Simulation summary

We ran hybrid DFT (HSE06) on cubic Al1 Mg1 Nb1 Ru1 (F$\bar{4}$3m) and found that its theoretical electronic band gap is 0.84 eV.
We ran hybrid DFT (HSE06) on tetragonal Cu2 Ni1 Sn1 (P4/mmm) (-3% uniaxial strain along [110]) and found that its near-Fermi-level density of states (DOS, window half-width ≈ 0.2 eV) is 0.291 states/eV per atom, its mean Fermi velocity ⟨v$_{F}$⟩ is 10.19 10⁵ m/s and its uniaxial stress (tension positive) is -6.944 GPa.
We ran DFT (r2SCAN) on trigonal Br2 Cl1 Rb3 (P$\bar{3}$m1) and found that its θ$_{D}$ from elastic constants is 149.6 K.
We ran PBEsol+DMFT on rhombohedral Al3 Co2 Fe3 (R3m) (at 6 GPa) and found that its largest paramagnetic-state d-shell local moment at long times is 2.225 μ_B and its highest instantaneous on-site magnetic moment of the d electrons is 2.543 μ_B.
When orthorhombic B6 Cr1 Nb4 (Cmmm) is calculated with PET-OMat-S (machine-learned potential) (remark: without LO-TO splitting), the highest phonon wavenumber at q = 0 (without LO–TO splitting) is 936 1/cm.
When cubic As4 Ge1 S8 (F$\bar{4}$3m) (at 4.5 GPa) is calculated with hybrid DFT (HSE06), the theoretical minimum direct band gap is 2.140 eV and the median energy of optical excitations is 4.684 eV.
When triclinic C$_{14}$H$_{4}$Se$_{12}$ (P$\bar{1}$) (on the lattice of C14H4S12) is calculated with GW (G0W0 from r2SCAN), the theoretical electronic band gap is 1.66 eV.
When hexagonal Mo3 Ni1 Ru2 (P$\bar{6}$m2) is calculated with RPA@r2SCAN, the formation energy from the elements is 0.13 eV per atom.
We ran SG4 on tetragonal Bi2 O1 Se1 Sr5 (P4/mmm) and found that its θ$_{D}$ from elastic constants is 226.9 K.
When Ti$_{2}$AlC MAX phase (P6$_{3}$/mmc) (-1% uniaxial strain along [1-100]) is calculated with DFT (PBEsol), the near-Fermi-level density of states (DOS, window half-width ≈ 0.2 eV) is 0.340 states/eV per atom, the strain-induced change in total energy is 1.332 meV atom⁻¹ and the uniaxial stress (tension positive) is -3.053 GPa.
When rhombohedral Ba1 Ni1 O8 Te2 (R$\bar{3}$) (spins up-up-down) is calculated with DFT (PBEsol), the magnetic moment is 0.06 μB/atom.
When tetragonal Pd2 Pt1 Yb1 (P4/mmm) (+1.6% biaxial strain in the (001) plane) is calculated with DFT-LDA, the mean Fermi velocity ⟨v$_{F}$⟩ is 0.673 10⁵ m/s.
We ran PBEsol+DMFT on orthorhombic Al2 Co1 Pd6 (Fmmm) (-2% biaxial strain in the (001) plane) and found that its largest paramagnetic-state d-shell local moment at long times is 1.862 μ_B and its highest instantaneous on-site magnetic moment of the d electrons is 1.968 μ_B.
We ran DFT (PBEsol) on tetragonal Cu1 Ni1 O2 (I4$_{1}$22) (+1% biaxial strain in the (100) plane) and found that its near-Fermi-level density of states (DOS, window half-width ≈ 0.2 eV) is 0.673 states/eV per atom, its strain-induced change in total energy is 1.292 meV atom⁻¹ and its average in-plane stress (σ$_{xx}$ + σ$_{yy}$)/2 (tensile > 0) is 2.039 GPa.
When LaRhPtSi2 (P4/nmm) is calculated with SevenNet-l3i5 (machine-learned potential), the isotropic shear modulus μ (Hill approximation) is 43.39 GPa, the VRH-averaged elastic modulus E is 118.0 GPa, the c$_{11}$ is 194.2 GPa, the c$_{12}$ is 106.8 GPa, the c$_{13}$ is 116.9 GPa and the c$_{33}$ is 188.1 GPa.
When tetragonal Ba1 Ir1 Ni1 Si2 (I$\bar{4}$m2) is calculated with DFT (PBEsol), the min. optical phonon freq. at Γ (imag. as negative) is 99.47 1/cm.
We ran MACE-MPA-0 (machine-learned potential) on Ti3HfC4 (Cmmm) and found that its min. optical phonon freq. at Γ (imag. as negative) is 176.4 1/cm.
We ran CHGNet 0.3.0 (machine-learned potential) on tetragonal calcium squarate (I4$_{1}$/amd) (-0.8% uniaxial strain along [100]) and found that its volume per atom is 13.7 Å³ per atom.
When PbS (I4/mmm) is calculated with r2SCAN+rVV10, the formation energy from the elements is -0.64 eV per atom. Experiment gives PbS (Fm-3m) a formation enthalpy of -100.4 kJ/mol (298 K).
When rhombohedral In1 Sc2 Te1 (R$\bar{3}$m) is calculated with MS2, the theoretical electronic band gap is 0.00 eV.
We ran hybrid DFT (HSE06) on tetragonal Ba2 Ca1 Ru1 Se6 (I4/m) (remark: doubtful) and found that its theoretical electronic band gap is 0.93 eV.
When orthorhombic Br1 C1 N1 (Imm2) is calculated with r2SCAN+D3(BJ), the formation energy from the elements is 0.40 eV per atom. Experiment gives Br1 C1 N1 (Pmmn) a formation enthalpy of 33.58 kcal/mol (298 K).
We ran DFT (r2SCAN) on D024 TiPt$_{3}$ (P6$_{3}$/mmc) (-2% biaxial strain in the (0001) plane) and found that its a is 5.445 Å, its c lattice constant is 9.198 Å, its mass density is 17.81 g/cm3, its average nearest-neighbor distance is 2.720 Å, its distance from platinum to the closest atom in its first coordination shell is 2.716 Å and its distance from platinum to the furthest atom in its first coordination sphere is 2.787 Å. Experiment gives unstrained TiPt3 (D0_24, P63/mmc) a = 5.52, c = 9.019 Å.
We ran hybrid DFT (HSE06) on cubic Ca3 Ge1 O5 (P$\bar{4}$3m) and found that its formation energy from the elements is -2.64 eV per atom.